At the r²SCAN level, a Mo vacancy neighboring a substitutional O impurity at the S site in 2H-moly disulfide (space group P63/mmc) (2H structure, lattice parameters fixed at measured values, net charge -2) (remark: such values missed their lab check, which had only other elements) shows an initial-state S 2p core-level binding-energy shift relative to the perfect crystal (single atom 3.3 Å from the defect center, lower value of the 2 inequivalent sites at that distance) of -0.92 eV, an initial-state chemical shift of the sulfur 2p binding energy, referenced to the perfect lattice, for the atom with the higher value of 2 distinct kinds lying 3.3 Å from the centre of the defect of -0.84 eV, an initial-state S 2p core-level binding energy shift relative to the pristine crystal for an atom 3.4 Å from the defect center of -1.62 eV, an initial-state Mo 3d core-level binding-energy shift relative to the perfect crystal (single atom 3.4 Å from the defect center, lower value of the 2 inequivalent sites at that distance) of -1.19 eV, an initial-state chemical shift of the molybdenum 3d binding energy, referenced to the perfect lattice, for the atom with the higher value of 2 distinct kinds lying 3.4 Å from the centre of the defect of -0.73 eV and a mean initial-state S 2p binding energy shift of 2 atoms at 4.0 Å from the defect centre, relative to the pristine crystal of -0.79 eV.

At the r²SCAN level, Ti on W's site in 2H-WS2 (space group P63/mmc) (2H polytype, at the measured lattice, charge -2) (remark: such values missed their lab check, which had only other elements) shows a mean initial-state S 2p binding energy shift of 6 atoms at 2.4 Å from the defect centre, relative to the pristine crystal of -1.46 eV, a mean initial-state W 4f binding energy shift of 6 atoms at 3.2 Å from the defect centre, relative to the pristine crystal of -1.02 eV and a mean initial-state S 2p binding energy shift of 3 atoms at 4.0 Å from the defect centre, relative to the pristine crystal of -0.83 eV.